Calculated properties

Q: What does sX-LDA give for a sheet of InO3Sb?
A: The electron affinity χ is 2.30 eV.

Task: estimate the PBEsol result for a silicon substitutional on oxygen in hexagonal perovskite barium nickel trioxide (1 in 18).
Answer: net spin magnetisation per cell 4 μ_B and maximum site-projected spin moment 0.612 μ_B

Task: estimate the PBEsol result for NiAs-type TiSe in P63/mmc.
Answer: density of states within about 0.4 eV of the Fermi energy 0.608 states/eV per atom

Task: estimate the r2SCAN+SOC result for neutral interstitial zirconium in In5IrZr in #123 (28-atom cell).
Answer: density of states within about 0.4 eV of the Fermi energy 0.428 states/eV per atom

Q: What does PBEsol+DMFT give for the Nb2O6Ta(0 0 1) surface in #136 (8.7 Å film)?
A: The long-time d-shell moment in the paramagnet (maximum over sites) is 0.302 μ_B, the maximum equal-time d-shell moment is 1.459 μ_B and the quasiparticle mass renormalization is 1.300.

Q: What does rev-vdW-DF2 give for Ba3NNa in #194 (remark: doubtful: it includes the strain energy of another functional's geometry)?
A: The heat of formation is -0.35 eV atom⁻¹.

Task: estimate the LDA result for neutral antisite gallium on the aluminum sublattice in ordered Mg3Ga0.5Al0.5 in #123 (64-atom cell, from the pure elements) (remark: doubtful: it includes the strain energy of another functional's geometry).
Answer: formation energy E_f -0.36 eV

Q: What does r2SCAN+SOC give for a neutral missing iridium atom (next to 10 Ir and 2 Pt) in Ir7Pt in #225 (32-atom cell, Ir-rich)?
A: The formation energy E_f is 1.19 eV.

Task: estimate the PET-OMat-S (machine-learned potential) result for the CuSn4(1 0 0) surface in #125 (6.3 Å film).
Answer: surface energy per unit area 0.33 J m⁻²

Task: estimate the r2SCAN result for LaCu2As2 in Fmmm.
Answer: mean atomic volume 18.7 A^3/atom

Task: estimate the HSE03 result for the PtRh2Ru(1 0 0) surface in #119 (7.6 Å film) (remark: doubtful: it includes the strain energy of another functional's geometry).
Answer: surface energy per unit area 2.76 J m⁻²

Q: What does HSE06 give for the Au2MgSn(1 1 0) surface in #225 (4.8 Å film)?
A: The density of states within about 0.2 eV of the Fermi energy is 0.309 states/eV per atom.

Q: What does r2SCAN give for a nickel substitutional on iron in CuAl2-type iron digermanide (1 in 8)?
A: The a is 5.882 Å, the length of lattice vector c is 4.931 Å, the average of the 10 shortest interatomic distances from the doping site is 2.543 Å and the relative change in volume per atom is -0.949 %.

Q: What does LDA give for Br6SnZr in #148?
A: The harmonic mean of the directional hole effective masses is 1.127 m_e.

Q: What does PET-OMat-S (machine-learned potential) give for a silicon substitutional on gallium in ordered In0.5Ga0.5S in #140 (1 in 8)?
A: The energy of substitution is 0.30 eV.

Q: What does HSE06 give for a neutral missing chlorine atom (site 2 of 3) in AgCl (silver monochloride) in #160 (24-atom cell)?
A: The calculated largest eigenvalue gap in the neighborhood of the Fermi level is 2.542 eV and the calculated highest occupied to lowest unoccupied eigenvalue gap is 0.000 eV.
As measured, undoped AgCl (rock-salt, Fm-3m) has a band gap of 3.2 eV (300 K, indirect).

Q: What does HSE06 give for AsPSr3 in #156?
A: The calculated E_g is 1.20 eV.

Task: estimate the HSE06 result for AsCd4ISe2 in #82.
Answer: a 6.302 Å, length of lattice vector c 12.63 Å, ρ 5.360 g cm⁻³, mean NN distance 2.661 Å and average distance d_avg from Cd to the 3 nearest atoms 2.642 Å

Q: What does HSE06 give for a neutral missing gallium atom (site 3 of 3) in ordered NbGa1.5Al1.5 in #115 (32-atom cell, from the pure elements) (remark: doubtful: it includes the strain energy of another functional's geometry)?
A: The formation energy E_f is 2.60 eV.

Q: What does HSE06 give for the BrCl2RbSr(1 0 0) surface in #127 (11.4 Å film)?
A: The calculated direct band gap is 5.613 eV.

Task: estimate the HISS+SOC result for the (100) surface of BaSrSi in Pnma (8.4 Å film) (remark: doubtful: it includes the strain energy of another functional's geometry).
Answer: surface energy per unit area 0.52 J m⁻²

Task: estimate the r2SCAN+SOC result for a silicon substitutional on indium (next to 2 N) in AsIn4N3 in #25 (1 in 16).
Answer: density of states within about 0.4 eV of the Fermi energy 0.074 states/eV per atom

Q: What does PBEsol give for the AgCuScY(1 1 0) surface in #216 (7.2 Å film)?
A: The electron work function is 3.39 eV.

Task: estimate the HSE06 result for Sc8Y in #139.
Answer: density of states within about 0.2 eV of the Fermi energy 1.443 states/eV per atom